DFT results

## ZnSiF6 (space group R-3)
HSE06+D3 results
magnetization M: 0.00 μB/atom

## NbRh5 (space group R-3m)
DFT-PBE results
magnetization M: 0.00 μB/atom

## La2GeI2 (space group R-3m)
vdW-DF3-opt2 results
magnetization M: 0.00 μB/atom

## Pb3HgF8 (space group Pm-3m)
DFT-r2SCAN results
magnetization M: 0.00 μB/atom

## Ag3I2Cl (space group Cmcm)
r²SCAN+rVV10 results
magnetization M: 0.00 μB/atom

## La2NiSb4 (space group P-4m2)
DFT-r2SCAN results
magnetization M: 0.00 μB/atom

## double perovskite Sr2CoNbO6 (space group Fm-3m)
DFT-r2SCAN results
magnetization M: 0.00 μB/atom

## Ni2RuZnGa2 (space group P-3m1)
DFT-r2SCAN results
magnetization M: 0.00 μB/atom

## La2ZnO4 (space group Cmce)
DFT-r2SCAN results
magnetization M: 0.00 μB/atom

## SnSe2 (space group P-3c1)
optB86b-vdW results
magnetization M: 0.00 μB/atom

## CuRhO2 (space group P6_3/mmc)
DFT-r2SCAN results
magnetization M: 0.00 μB/atom

## Li4Si2S3 (space group P-3m1)
DFT-r2SCAN results
magnetization M: 0.00 μB/atom

## Ni7Sb2 (space group C2/m)
DFT-r2SCAN results
magnetization M: 0.00 μB/atom

## Y2Mo4Al3B6 (space group R-3m)
r²SCAN+rVV10 results
magnetization M: 0.00 μB/atom

## Li2MgGeO4 (space group Pmn2_1)
DFT-r2SCAN results
magnetization M: 0.00 μB/atom

## Dy2MoSiO8 (space group I-4m2)
DFT-r2SCAN results
remark: 4f moments left out
magnetization M: 0.00 μB/atom

## Mg2HfCo4Si4 (space group I4/mmm)
DFT-PBEsol results
magnetization M: 0.00 μB/atom

## lead-zinc melilite (Pb2ZnSi2O7)
vdW-DF3-opt2 results
magnetization M: 0.00 μB/atom

## alpha-Zn3(BO3)(PO4)
DFT-PBEsol results
magnetization M: 0.00 μB/atom

## tetragonal PbVO3
r²SCAN+U results
magnetization M: 0.00 μB/atom

## δ-TaN (space group Fm-3m)
r²SCAN+rVV10 results
magnetization M: 0.00 μB/atom

## Hg4OF6 (space group P6_3mc)
DFT-r2SCAN results
magnetization M: 0.00 μB/atom

## Mg2Cu2GaAl (space group Cmcm)
DFT-r2SCAN results
magnetization M: 0.00 μB/atom

## MgAl2Se2S2 (space group R-3m)
r²SCAN+rVV10 results
magnetization M: 0.00 μB/atom

## Y2Os (space group I4/mcm)
DFT-PBE results
magnetization M: 0.00 μB/atom

## CaZnO2 (space group Pnma)
DFT-r2SCAN results
magnetization M: 0.00 μB/atom

## LiMg2InO4 (space group Cmmm)
DFT-r2SCAN results
magnetization M: 0.00 μB/atom

## K2CdBr2F2 (space group I4/mmm)
rev-vdW-DF2 results
magnetization M: 0.00 μB/atom

## Ag8Ge (space group Cmcm)
r²SCAN+rVV10 results
magnetization M: 0.00 μB/atom

## YNb2N4 (space group C2/m)
DFT-r2SCAN results
magnetization M: 0.00 μB/atom

## LuRhBi (space group F-43m)
r²SCAN+rVV10 results
magnetization M: 0.00 μB/atom

## BaCdOSe (space group P6_3mc)
r²SCAN+rVV10 results
magnetization M: 0.00 μB/atom